oxygen vacancy with incorporated nitrogen near the interface between amorphous Al2O3 and the amorphous InGa3Zn2O8 beneath it, 1.2 Å from interface 1 on the amorphous Al2O3 side
functional: HISS
remark: one site in one model; includes a wider rearrangement of the stack; the same calculation in HSE06 missed its lab check
(+3/+2) charge transition level above the VBM of amorphous InGa3Zn2O8: 1.75 eV

decomposition of adsorbed Al(CH3CH(CH2)CH3)2(Me-amd) to adsorbed Al(CH3CH(CH2)CH3)2 and adsorbed Me-amd on the Al/Ni-terminated (110) surface of NiAl, Me-amd: N,N'-dimethylacetamidinate
functional: rev-vdW-DF2
remark: this method missed its lab check
E_a from the adsorbed reactant: 0.20 eV
TS energy vs. gas-phase reactant: -1.33 eV

H2S adsorbed on α-cristobalite SiO2(101) with 4.9 NH2 per nm², coverage 0.61 per nm², intact
functional: RPA+rSE@PBEsol//r²SCAN+rVV10
remark: not checked against measurements; the surface is metastable, as it has a lower form
adsorption energy, defined as E(adsorbate/surface) − E(surface) − E(free adsorbate): -0.41 eV

Si, Au interstitial defect, charge 0, spin 1/2, about Td symmetry, nucleus: Si with 4 Si at 2.36 Å, 4.7 Å from the atom with the most spin, mean of 4 alike
functional: DD-PBE0 on HSE06 geometries
remark: this charge is never the stable one; probably depends on the cell's size
local spin population from Voronoi analysis: 0.003 electrons

acac* + CH3OH* → Hacac* + CH3O* on Co(0001), Hacac: acetylacetone (enol), acac: acetylacetonate
functional: harmonic transition-state theory on r²SCAN+rVV10//rev-vdW-DF2
remark: the same calculation in rev-vdW-DF2 missed its lab check on barriers
200 °C forward rate constant per site at unit coverages, log10(k/s⁻¹): 7.5
300 °C forward rate constant per site at unit coverages, log10(k/s⁻¹): 8.3
400 °C forward rate constant per site at unit coverages, log10(k/s⁻¹): 8.8
base-10 logarithm of the per-site reverse rate constant in s⁻¹ at 300 °C and unit coverages: 8.4

gas-phase EI fragmentation pathway SiF(SH) + e⁻ → [SiF]⁺ + SH + 2e⁻
functional: ωB97M-V//ωB97X-D3(BJ)
remark: not checked against measurements
thermochemical threshold at 0 K: 10.97 eV

In2O3 (amorphous), In atom (bonded to 4 O; to 5 O without the defect; 2.62 Å from the defect) at an O vacancy (charge +2; the missing O was bonded to 3 In; nearest metals In at 2.4 Å, In at 2.6 Å, In at 2.8 Å, In at 3.8 Å and In at 3.9 Å)
functional: HSE06 on r²SCAN geometries
remark: such values missed their lab check, which had only other elements; a learned potential made the glass
QCC C_Q for In-115: 267 MHz

the aqueous cleavage of the Si-N bond of Si(NHSiH3)2(NH2)-NH2 (a cluster model of silicon nitride) by H3PO4, 3 further explicit waters, etchant at 1 mol/L, associative path
functional: r²SCAN-D4/SMD//B3LYP-D4
remark: this method missed its lab check; ωB97M-V's Si-N barriers are far below those from measured etch rates
ΔG‡(25 °C, largest rise from reactants or any earlier minimum): 21.7 kJ/mol
log10 of the reaction rate per bond in 1/s from the Eyring equation at 25 °C with 1 M etchant: 9.0

free pair of neutral sulfur and palladium atoms, for the lowest-energy unrestricted determinant found
functional: scalar-relativistic r²SCAN
total spin squared ⟨S²⟩ at an interatomic distance of 1.2 Å: 2.01
total spin squared ⟨S²⟩ at an interatomic distance of 1.3 Å: 2.01
total spin squared ⟨S²⟩ at an interatomic distance of 1.4 Å: 2.01
total spin squared ⟨S²⟩ at an interatomic distance of 1.5 Å: 2.01
total spin squared ⟨S²⟩ at an interatomic distance of 1.6 Å: 2.01
total spin squared ⟨S²⟩ at an interatomic distance of 1.8 Å: 2.01

non-crystalline HfO2 layer over a non-crystalline InGaZn4O7 underlayer, Hf atom (bonded to 5 O at 2.00 to 2.29 Å and 1 F at 2.12 Å; bonded to the added F; 0.4 Å into the amorphous HfO2 from the interface) at an O vacancy with added F (charge +1; 0.3 Å into the amorphous InGaZn4O7 from the interface) in a stack
functional: DFT-HSE06
remark: one small model of the interface
ground-state intrinsic atomic orbital charge q_IAO of Hf: 1.54 e

orthorhombic Pca2₁ HfO2, (101) film, equibiaxial strain -3%, single domain, long axis labelled 1, polarization axis labelled 3 with its sense taken from the fluorite parent
functional: DFT-r2SCAN
remark: not checked against measurements
e33 piezoelectric coefficient: -1.73 C/m2
e31 piezoelectric coefficient: -1.77 C/m2
e32 piezoelectric coefficient: -2.01 C/m2
e15 piezoelectric coefficient: -0.31 C/m2
e24 piezoelectric coefficient: 0.64 C/m2

CaGa2 in P6_3/mmc, No. 194, crystal structure from r2SCAN
functional: r²SCAN + Boltzmann transport with a constant mean free path
remark: not checked against measurements
transverse orbital magnetoresistance ratio averaged over three axes for field times mean free path of 100 T nm: 2.0 %
transverse orbital magnetoresistance ratio averaged over three axes for field times mean free path of 1000 T nm: 100 %
longitudinal orbital magnetoresistance Δρ/ρ at Bℓ = 100 T nm, averaged over three axes: 0.25 %
longitudinal orbital magnetoresistance Δρ/ρ at Bℓ = 1000 T nm, averaged over three axes: 5.6 %

clean Ru(0001), surface Ru atom (bonded to 9 Ru, and to C of the adsorbate; level with the adsorbate-free surface's top heavy atom; one of 3 alike) beside reacted HfCp2Me2 (split into C11H13Hf (on Ru) and CH3 (on Ru)), surface concentration Γ = 0.99 nm⁻²
functional: PBEsol ΔSCF on r²SCAN+rVV10 geometries
remark: its lab check passed, but had no case like this; other products may be lower
Fermi-referenced Ru 3d5/2 XPS binding energy calibrated to a single measured peak: 279.80 eV
ΔE_B(Ru 3d5/2) relative to the substrate line: -0.19 eV

clean Al(111), Cl atom (bonded to Al, and to Al of the surface) of intact adsorbed AlMe2Cl, surface concentration Γ = 0.91 nm⁻²
functional: PBEsol ΔSCF on r²SCAN+rVV10 geometries
remark: its lab check passed, but had no case like this
Fermi-referenced Cl 2p3/2 XPS binding energy calibrated to a single measured peak: 199.27 eV

fluorinated (010)-oriented beta-phase Ga2O3, fluorine areal density 11.6×10¹⁴ cm⁻², ligand transfer F* + Al(CH3)3 → CH3* + AlF(CH3)2, which hands CH3 to a top Ga atom (originally bonded to 3 F and 2 O; already with 2 CH3 in place of as many F; already 2.8 Å from its original site), cell area 1.37 nm²
functional: r²SCAN+rVV10
remark: the surface is metastable, as it has a lower form
ΔZPE of activation from the adsorbed state: -0.03 eV
zero-point energy correction to the transition-state energy, relative to the separated reactants: 0.02 eV
ZPE correction to the adsorption energy before reaction: 0.05 eV

an extra Cu atom in amorphous ZrO2, charge +1, Fermi level at mid-gap, mean over cells' lowest sites
functional: DFT-r2SCAN
remark: not checked against measurements; a learned potential made the glass
E_sol (ref. bulk Cu): 0.31 eV
solution energy referenced to the isolated Cu atom: -3.59 eV